Calculated properties

We ran HSE on SnMn3 (10-10) in No. 194 (t_film = 4.6 Å) and found that its D(E) averaged from about 0.2 eV below to about 0.2 eV above E_F is 0.291 states/eV per atom, its spin polarization near E_F is -13.77 % and its maximum local spin moment is 3.809 μB.

When Rh (0001) in No. 166 (t_film = 4.4 Å) is calculated with r²SCAN, the D(E) averaged from about 0.2 eV below to about 0.2 eV above E_F is 1.693 states/eV per atom.

We ran GGA-PBEsol on Sn3Rh2IrSc3 (10-10) in No. 189 (t_film = 6.4 Å) and found that its D(E) averaged from about 0.2 eV below to about 0.2 eV above E_F is 0.780 states/eV per atom.

We ran optPBE-vdW on CuUGe in No. 187 and found that its D(E) averaged from about 0.2 eV below to about 0.2 eV above E_F is 2.249 states/eV per atom, its mean carrier speed at the Fermi energy is 0.885 10⁵ m/s, its spin polarization near E_F is 74.70 % and its maximum local spin moment is 2.264 μB.

When Ni2Pt2W (1 1 0) in No. 12 (t_film = 9.5 Å) is calculated with BEEF-vdW, the D(E) averaged from about 0.2 eV below to about 0.2 eV above E_F is 0.846 states/eV per atom.

We ran r2SCAN+SOC on ZnAuZr2 (1 1 0) in No. 123 (t_film = 6.6 Å) and found that its D(E) averaged from about 0.2 eV below to about 0.2 eV above E_F is 1.075 states/eV per atom.

We ran r²SCAN on the (001) surface of Pt6NiZn2 in Fmmm (11.7 Å film) and found that its D(E) averaged from about 0.2 eV below to about 0.2 eV above E_F is 0.883 states/eV per atom.

We ran GGA-PBEsol on Co2C in No. 58 and found that its D(E) averaged from about 0.2 eV below to about 0.2 eV above E_F is 0.933 states/eV per atom.

We ran MS1 on a (001) slab of Cu2Pt (thickness ~11 Å, Ni replacing the outermost Cu atoms) and found that its D(E) averaged from about 0.2 eV below to about 0.2 eV above E_F is 0.683 states/eV per atom, its spin polarization near E_F is -45.27 % and its maximum local spin moment is 1.329 μB.

When the (001) surface of In2AlSb3 in Pmmn (10.5 Å film) is calculated with WC, the D(E) averaged from about 0.2 eV below to about 0.2 eV above E_F is 0.370 states/eV per atom.

We ran SG4 on the (110) surface of AgCu6 in Immm (4.2 Å film) (remark: doubtful) and found that its D(E) averaged from about 0.2 eV below to about 0.2 eV above E_F is 0.357 states/eV per atom.

When Zn4AuCa5 (1 1 0) in No. 123 (t_film = 5.1 Å) is calculated with r2SCAN+D3(BJ)-ATM, the D(E) averaged from about 0.2 eV below to about 0.2 eV above E_F is 0.587 states/eV per atom.

We ran r²SCAN on the (110) surface of CaPdBi in F-43m (4.7 Å film) and found that its D(E) averaged from about 0.2 eV below to about 0.2 eV above E_F is 0.698 states/eV per atom.

When PtRuO4 (0 1 0) in No. 14 (t_film = 9.0 Å) is calculated with GGA-PBEsol, the D(E) averaged from about 0.2 eV below to about 0.2 eV above E_F is 0.709 states/eV per atom.

We ran r²SCAN on the (11-20) surface of ScCrAs2 in R-3m (7.5 Å film) and found that its D(E) averaged from about 0.2 eV below to about 0.2 eV above E_F is 0.417 states/eV per atom, its spin polarization near E_F is 41.87 % and its maximum local spin moment is 3.647 μB.

We ran HSE on a (10-10) slab of Ga2Cu3Pd4 (~7 Å thick, indexed on the ordered crystal's axes, outermost Cu replaced by Zn) (remark: doubtful) and found that its D(E) averaged from about 0.2 eV below to about 0.2 eV above E_F is 0.291 states/eV per atom.

We ran GGA-PBEsol on the (100) surface of Mg2Ir2Al in Immm (3.9 Å film) and found that its D(E) averaged from about 0.2 eV below to about 0.2 eV above E_F is 1.189 states/eV per atom.

When PdZrHfMg (1 1 0) in No. 99 (t_film = 13.8 Å) is calculated with HISS, the D(E) averaged from about 0.2 eV below to about 0.2 eV above E_F is 0.602 states/eV per atom.

When the (010) surface of Pd2PtGe2 in Cmc21 (20.4 Å film) is calculated with r²SCAN, the D(E) averaged from about 0.2 eV below to about 0.2 eV above E_F is 0.283 states/eV per atom.

We ran DFT-LDA on PdCo3 in No. 139 and found that its D(E) averaged from about 0.2 eV below to about 0.2 eV above E_F is 1.133 states/eV per atom, its mean carrier speed at the Fermi energy is 2.999 10⁵ m/s, its spin polarization near E_F is -73.59 % and its maximum local spin moment is 1.746 μB.

When Ga2CuTe4 (1 0 1) in No. 121 (t_film = 5.2 Å) is calculated with GGA-PBEsol, the D(E) averaged from about 0.2 eV below to about 0.2 eV above E_F is 0.982 states/eV per atom.

We ran HSE on Al2CoSi2 (0 1 0) in No. 12 (t_film = 7.3 Å) and found that its D(E) averaged from about 0.2 eV below to about 0.2 eV above E_F is 0.204 states/eV per atom.

We ran rev-vdW-DF2 on W5As4 in I4/m and found that its D(E) averaged from about 0.2 eV below to about 0.2 eV above E_F is 0.402 states/eV per atom.

We ran DFT-LDA on Zr2O (1 1 0) in No. 58 (t_film = 11.4 Å) and found that its D(E) averaged from about 0.2 eV below to about 0.2 eV above E_F is 0.762 states/eV per atom.

We ran HSE on V3S4 in No. 12 (remark: not the ground state) and found that its D(E) averaged from about 0.2 eV below to about 0.2 eV above E_F is 0.106 states/eV per atom, its spin polarization near E_F is 18.61 % and its maximum local spin moment is 1.949 μB.

We ran vdW-DF-C09 on Ag3Au2Pd2 (1 0 0) in No. 12 (t_film = 8.8 Å) and found that its D(E) averaged from about 0.2 eV below to about 0.2 eV above E_F is 0.291 states/eV per atom.

We ran GGA-PBEsol on Ni3Pt3Mo (0001) in No. 176 (t_film = 6.4 Å) and found that its D(E) averaged from about 0.2 eV below to about 0.2 eV above E_F is 1.002 states/eV per atom.

We ran HISS on Mn4MoV5 (1 1 0) in No. 123 (t_film = 8.1 Å) and found that its D(E) averaged from about 0.2 eV below to about 0.2 eV above E_F is 0.432 states/eV per atom.

When a (010) slab of Ni2V4P3 (t_film ≈ 10 Å, surface ∥ parent {10-10}_hex) is calculated with r²SCAN, the D(E) averaged from about 0.2 eV below to about 0.2 eV above E_F is 0.783 states/eV per atom.

When Sn3Pd4Mg2 (0 0 1) in No. 12 (t_film = 9.1 Å) is calculated with HSE, the D(E) averaged from about 0.2 eV below to about 0.2 eV above E_F is 0.573 states/eV per atom.

We ran r²SCAN on Fe4YAs2 (1 0 0) in No. 136 (t_film = 7.1 Å) and found that its D(E) averaged from about 0.2 eV below to about 0.2 eV above E_F is 0.541 states/eV per atom, its spin polarization near E_F is -28.54 % and its maximum local spin moment is 3.061 μB.

We ran GGA-PBEsol on the (110) surface of MgIrCoAl in F-43m (16.8 Å film) and found that its D(E) averaged from about 0.2 eV below to about 0.2 eV above E_F is 0.787 states/eV per atom, its spin polarization near E_F is -35.15 % and its maximum local spin moment is 1.115 μB.